Calculated properties

## Si2CN4 (Aea2), Re on C's site
HSE06 results
r_min(Re–N), charge state q = 0: 1.71 Å
distance of the Re atom from the lattice site, charge 0: 1.22 Å
r_min(Re–N), charge state q = -1: 1.73 Å
distance of the Re atom from the lattice site, charge -1: 1.17 Å
r_min(Re–N), charge state q = -2: 1.74 Å
distance of the Re atom from the lattice site, charge -2: 1.21 Å